| compound | symmetry | case | theory | remark | result |
|---|---|---|---|---|---|
| β-Ga<sub>2</sub>O<sub>3</sub> | - | complex of substitutional Li on the Ga site and an O vacancy, on the Ga site with 4 O neighbours at a mean 1.84 Å and the O site with 3 Ga neighbours at a mean 1.91 Å, net spin 2 μB at charge +2 and 1 μB at charge +1 | r²SCAN | one charge would lose its carrier to a band; from an extrapolated curve; such values missed their lab check | reorganisation energy λ for q = +2, starting at the q = +1 equilibrium geometry 0.68 eV; Huang–Rhys factor in charge state +2, starting from the geometry of charge state +1 16 |
| thermal ALD of TiSi on Si-terminated TiSi(210) (axes b < c < a) from Ti(N(CH3)2)3Cp, then SiCl4, then H2 | - | doses: 10 Pa for 2 s then 100 Pa for 10 s then 100 Pa for 10 s, with 5 s purges | a mean-field microkinetic model on r2SCAN+rVV10//rev-vdW-DF2 (worse than guessing on published processes) | this model missed its lab check; the model has no sink for the precursor's carbon, so any that stays limits growth; some by-products' volatility is assumed; no growth of TiSi, with solid Si3N4 favoured; that may be false, as this functional puts deposition too far uphill; not yet steady | net areal density of Si atoms added per cycle at 300 °C 0.028 atoms/nm²; net areal density of Ti atoms added per cycle at 300 °C 0.0071 atoms/nm²; net areal density of Si atoms added per cycle at 400 °C 0.030 atoms/nm²; net areal density of Ti atoms added per cycle at 400 °C 0.013 atoms/nm² |
| the reaction Ni(acac)2* → Ni(CH3C(O)CHC(CH2)O)(acac)* + H* on Ni/Si-terminated NiSi(111) precovered with 5.2 Cl per nm² | - | 1.54 nm² cell, acac: acetylacetonate | harmonic transition-state theory on r2SCAN+rVV10//rev-vdW-DF2 | the same calculation in rev-vdW-DF2 missed its lab check on clean surfaces' barriers; the layer rearranges into a higher form than its reference, and a lower one may exist; the search may have missed a lower arrangement of the layer; may be too fast, as any rise to the separated fragments isn't counted | 200 °C forward rate constant, log10(k/s⁻¹) -0.5; 300 °C forward rate constant, log10(k/s⁻¹) 1.8; 400 °C forward rate constant, log10(k/s⁻¹) 3.4 |
| Sc impurity in a Σ3(110) twist boundary of BCC Mo | - | 1.19 solute atoms per nm² | r²SCAN | this method missed its lab check; the solute's site lies off the boundary plane | segregation energy at the most favorable segregation site, referenced to the lowest-energy bulk Mo site (negative means segregation is favorable) 0.12 eV |
| amorphous SiO2 with 4.1 F per nm² | - | etch step (*O)2SiF2 + HF(g) + H2O(g) → (*O)SiF3 + *OH + H2O(g) (HF breaking the Si-O back bond, with H2O as the proton's relay; once the site has reacted with 1 HF), at the Si that starts bonded to F at 1.56, F at 1.57, O at 1.60 and O at 1.60 Å, whose 1.60 Å bond breaks, 1.45 nm² cell | rev-vdW-DF2//r2SCAN+rVV10 | r2SCAN+rVV10 missed its lab check on barriers; a barrierless path may exist; a higher saddle may lie on the way; one patch of a glass that a learned potential made; one site of one small amorphous model; the saddle covers only a later part of the step; the saddle covers only part of the step; the surface is metastable, as it has a lower form | backward barrier from the surface-bound products 0.40 eV |
| hexagonal GaN | - | complex of substitutional Mn on the Ga site and substitutional S on the N site, charge 0, spin 5/2, about Cs symmetry, nucleus: Mn with 3 N at 2.02 to 2.03 Å and 1 S at 2.33 Å, part of the defect and with the most spin | HSE06 | - | Voronoi atomic spin population ρ 4.511 electrons; atomic s spin population ρ<sub>s</sub> (PAW sphere) 0.037 electrons; PAW-sphere p spin population of the atom 0.074 electrons; d-orbital spin population in the atom's PAW sphere 4.230 electrons |
| the transition state of the gas-phase protolysis SiH2I2 + CH3CH2OH → SiHI2OCH2CH3 + H2 | - | singlet path | ωB97X-D3(BJ) | - | breaking Si–H bond length 1.71 Å; Si-H Mayer bond order (breaking bond) 0.57; breaking H–O bond length 1.14 Å; H-O Mayer bond order (breaking bond) 0.48; distance between the Si and O atoms of the bond being made 1.78 Å; Mayer bond order of the incipient Si···O bond 0.79 |
| reaction Ru(tmm)* → Ru(CH2C(CH)CH2)* + H* on Al/Ru-terminated RuAl(110) | - | tmm: trimethylenemethane | rev-vdW-DF2 | this method puts whole depositions too far uphill | surface reaction energy ΔE, each adsorbate in its own cell -0.18 eV |
| the gas-phase protolysis Ta(N(CH3)2)5 + H2O2 → Ta(N(CH3)2)4(OOH) + HN(CH3)2 | - | - | ωB97M-V//ωB97X-D3(BJ) | this method missed its lab check on activation energies; part of the path wasn't followed, so the barrier may be higher | activation enthalpy ΔH‡ at 298 K for the singlet pathway from isolated reactants -40.5 kJ/mol |
| overlayer of Al<sub>2</sub>O<sub>3</sub> on (001)-oriented GaAs terminated by gallium atoms | - | Ga dangling bond (backed by two As and one O) (charge -1; 0.2 Å into the GaAs from the interface; nearest its centre are Ga at 0.0 Å, O at 2.3 Å and As at 2.6 Å) in a stack | PBEsol on HSE06 geometries | atoms' shifts narrowly missed their lab check; one small model of the interface; includes a wider rearrangement of the stack | initial-state shift in the 1s binding energy of one oxygen atom caused by the defect centered 3.8 Å away -0.49 eV; initial-state shift in the 1s binding energy of one oxygen atom caused by the defect centered 3.9 Å away -0.25 eV; initial-state shift in the 2p binding energy of one gallium atom caused by the defect centered 3.9 Å away -0.29 eV; initial-state shift in the 2p binding energy of one aluminum atom caused by the defect centered 4.0 Å away 0.01 eV |
| amorphous In-Ga-Zn oxide (In:Ga:Zn = 2:2:1) | - | O atom (neighbours Ga at 1.86 Å (which has 4 O), Ga at 1.90 Å (5 O), In at 2.14 Å (6 O)), defect-free, quenched sample 6, 1 eV broadening, energy scale calibrated to ZnO's measured peak | r2SCAN with a full core hole | not checked against measurements; a learned potential made the glass | peak absorption cross section at the oxygen K edge (1st peak out of 3) 1.12 Mb; cross section at the 2nd of 3 maxima in the O K-edge NEXAFS 0.84 Mb; O K-edge XAS peak height (absolute cross section, 3rd of 3 peaks) 0.40 Mb |
| amorphous In-Ga oxide (In:Ga = 1:5) | - | O atom (bonded to 3 Ga at 1.81 to 1.89 Å), defect-free, quenched sample 3 | HSE06 on r2SCAN geometries | such values missed their lab check; a learned potential made the glass | oxygen-17 quadrupolar coupling C_Q 5.97 MHz |
| the product complex of the gas-phase silylation Nb(N(CH3)2)5 + Si2H6 → Nb(N(CH3)2)4(SiH3) + SiH3N(CH3)2 | - | singlet | PW6B95-D3(BJ)//ωB97X-D3(BJ) | not checked against measurements | enthalpy relative to the separated reactants at 298 K -14.0 kJ/mol |
| anatase TiO<sub>2</sub> | I4<sub>1</sub>/amd, No. 141 | substitutional Mn on the Ti site, charge +1, spin 2, about Cs symmetry, nucleus: O with 1 Mn at 1.88 Å and 2 Ti at 1.95 to 2.02 Å, 1.88 Å from the atom with the most spin, mean of 2 alike | HSE06 | a lower, rearranged state exists; a state with opposed spins is lower; the ground state is unsure | ¹⁷O A-tensor eigenvalue of smallest magnitude -2.06 MHz; principal component of A(¹⁷O) with the second-largest magnitude 3.68 MHz; largest-magnitude principal value of the ¹⁷O hyperfine tensor -10.3 MHz; core-polarization contribution to the ¹⁷O isotropic hyperfine coupling constant 2.44 MHz |
| NH<sub>2</sub>/NH-terminated β-Si<sub>3</sub>N<sub>4</sub>(0001) (6.0 NH<sub>2</sub> nm⁻², 6.0 NH nm⁻²) | - | reaction N-H* + HfBr4 → N-HfBr3* + HBr (first ligand exchange), 1.50 nm² cell | rev-vdW-DF2//r2SCAN+rVV10 | not checked against measurements | ΔE<sub>ads</sub> before reaction (negative if bound) -0.99 eV |
| HCN* → CN* + H* on Al/Cu-terminated η2-CuAl(001) (axes b < c < a) | - | - | rev-vdW-DF2 | - | C-H bond length in the transition state (breaking bond) 1.29 Å; absolute value of the transition-state imaginary frequency, frozen slab 219 cm-1; net atomic Bader charges summed over the adsorbate in the transition state -1.46 e; ΔE<sub>ZPE</sub>‡ for the forward reaction -0.14 eV |
| non-crystalline Ga-Zn oxide of metal composition Ga:Zn = 5:1 | - | O atom (bonded to 3 Ga; 3.57 Å from the defect) at interstitial H (charge +1; as a hydroxyl; nearest metals Ga at 2.3 Å, Zn at 2.3 Å, Ga at 2.7 Å, Ga at 3.0 Å and Ga at 3.6 Å) | r²SCAN | not checked against measurements; a learned potential made the glass; without the cell's charged background, about 0.2 eV higher per unit of positive charge; with the core hole its sign may differ | initial-state O 1s binding energy relative to the average for oxygen in the defect-free film 0.49 eV; initial-state oxygen 1s core-electron binding energy minus that of the same atom without the defect -0.09 eV |
| protolytic elimination of H<sub>2</sub> from SiH<sub>2</sub>I<sub>2</sub> + HBr to form SiHBrI<sub>2</sub> in the gas phase | - | - | CCSD(T)//ωB97X-D3(BJ) | the same calculation in ωB97M-V missed its lab check on activation energies; its basis overbinds saddles with such heavy atoms, so the barrier is probably too low | activation enthalpy ΔH‡ at 298 K for the singlet pathway from isolated reactants 158.6 kJ/mol |
| ordered Ga<sub>0.5</sub>Al<sub>0.5</sub>Sb | P-4m2, No. 115 | substitutional Cr on the Ga site, an ordered alloy | DD-RSH-CAM | this method missed its lab check | highest stable charge state 0.00 e; lowest stable charge state -1 e |
| outward diffusion of H at the TiN(100) surface | - | the most weakly bound atom of an adsorbed layer of 9.8 H atoms/nm² (7 per cell), with the others left on the surface, from its most stable site 2.15 to 4.3 Å deep to that up to 2.15 Å deep, no tunneling | RPBE + harmonic transition-state theory on rescaled rev-vdW-DF2 geometries and vibrations | not checked against measurements | log10 k (k in s⁻¹) at 200 °C 9.5; log10 k (k in s⁻¹) at 300 °C 10.1; log10 k (k in s⁻¹) at 400 °C 10.6 |
| Ta2N | P-31m | Ar trapped at a vacancy of Ta, Ar next to 4 N and 5 Ta | PBEsol on rescaled r2SCAN geometries | not checked against measurements; the lowest interstitial has a host atom off its site, which may take a high barrier to reach; in the undisturbed crystal it would dissolve less, bind to vacancies more strongly and perhaps move faster | binding energy of interstitial argon to the vacancy excluding ZPE (positive for attraction) 6.49 eV; trapping energy of interstitial argon at the vacancy (positive if trapping is favourable, including r2SCAN zero-point energy) 6.49 eV |
| transition state for the gas-phase abstraction reaction Ta(CH<sub>3</sub>)<sub>3</sub>Cl<sub>2</sub> + O → Ta(CH<sub>2</sub>)(CH<sub>3</sub>)<sub>2</sub>Cl<sub>2</sub> + OH | - | triplet path | ωB97X-D3(BJ) | - | abs(ν<sub>imag</sub>) 1420 cm-1; Ta–O distance for the extra bond between the two reactants 1.80 Å; Ta-O MBO (additional reactant–reactant bond) 1.63; Hirshfeld partial charge summed over the first reactant's atoms 0.31 e; total spin population on the atoms of the first reactant 1.86 |
| Si_2O≡Si• dangling bond with added NH<sub>2</sub>, near the Al<sub>2</sub>O<sub>3</sub>/Si(001) interface | - | 0.6 Å into the Si from interface 2, the lower (001) face of Si against Al2O3 | HSE06 | one site in one model; the passivant also bonds to other atoms | net spin moment of the cell at charge 0 0.00 μ_B |
| Re | P6<sub>3</sub>/mmc, No. 194 | freestanding [2-1-10]-oriented nanowire, 0.45 nm in diameter,, 3 atoms per repeat | PBEsol on rescaled r2SCAN geometries | not checked against measurements | formation energy per atom relative to the parent bulk crystal at 0 K 3.254 eV atom⁻¹; surface excess energy based on nominal area at 0 K 4.03 J/m² |